Ru on Zr's site in amorphous ZrB2, mean over sites by PBEsol on r2SCAN geometries (remark: not checked against measurements; a learned potential made the glass; sites were chosen for an easy hop of the host's atom) → attractive interaction energy with a neighbouring Zr vacancy (negative if repulsive) 0.11 eV, migration barrier into a neighboring Zr vacancy 1.92 eV, activation energy of the vacancy hop relative to that of Zr itself (difference in barriers minus vacancy binding) 0.41 eV
substitutional molybdenum on an zirconium site in a-Ni50Zr50, mean across local environments, one per site by RPBE on r2SCAN geometries (remark: not checked against measurements; a learned potential made the glass; only 1 site gave a value; sites were chosen for an easy hop of the host's atom) → attractive interaction energy with a neighbouring Zr vacancy (negative if repulsive) -0.09 eV, migration barrier into a neighboring Zr vacancy 0.96 eV
substitutional iridium on an zirconium site in a-Zr41Si11N48, mean across local environments, one per site by RPBE on r2SCAN geometries (remark: not checked against measurements; a learned potential made the glass; some hops don't start from their lowest state; some hops differ from the host atom's; only 2 sites gave a value; sites were chosen for an easy hop of the host's atom) → attractive interaction energy with a neighbouring Zr vacancy (negative if repulsive) 0.12 eV
substitutional iridium on an zirconium site in a-ZrB2, mean across local environments, one per site by PBEsol on r2SCAN geometries (remark: not checked against measurements; a learned potential made the glass; some hops don't start from their lowest state; some hops differ from the host atom's; sites were chosen for an easy hop of the host's atom) → attractive interaction energy with a neighbouring Zr vacancy (negative if repulsive) 0.20 eV, activation energy of the vacancy hop relative to that of Zr itself (difference in barriers minus vacancy binding) -0.07 eV
Mo on Zr's site in amorphous Ru50Zr50, mean over sites by RPBE on r2SCAN geometries (remark: not checked against measurements; a learned potential made the glass; only 1 site gave a value; sites were chosen for an easy hop of the host's atom) → attractive interaction energy with a neighbouring Zr vacancy (negative if repulsive) -0.14 eV, migration barrier into a neighboring Zr vacancy 0.62 eV
substitutional rhodium on an zirconium site in a-Zr41Si11N48, mean across local environments, one per site by r²SCAN (remark: not checked against measurements; a learned potential made the glass; some hops don't start from their lowest state; some hops differ from the host atom's; sites were chosen for an easy hop of the host's atom) → attractive interaction energy with a neighbouring Zr vacancy (negative if repulsive) -0.51 eV, activation energy of the vacancy hop relative to that of Zr itself (difference in barriers minus vacancy binding) -0.39 eV
substitutional molybdenum on an zirconium site in a-Zr41Si11N48, mean across local environments, one per site by RPBE on r2SCAN geometries (remark: not checked against measurements; a learned potential made the glass; sites were chosen for an easy hop of the host's atom) → attractive interaction energy with a neighbouring Zr vacancy (negative if repulsive) -0.01 eV, migration barrier into a neighboring Zr vacancy 1.69 eV, activation energy of the vacancy hop relative to that of Zr itself (difference in barriers minus vacancy binding) -0.34 eV
substitutional tungsten on an zirconium site in a-Zr41Si11N48, mean across local environments, one per site by PBEsol on r2SCAN geometries (remark: not checked against measurements; a learned potential made the glass; some hops don't start from their lowest state; some hops differ from the host atom's; sites were chosen for an easy hop of the host's atom) → attractive interaction energy with a neighbouring Zr vacancy (negative if repulsive) 0.17 eV, activation energy of the vacancy hop relative to that of Zr itself (difference in barriers minus vacancy binding) -0.13 eV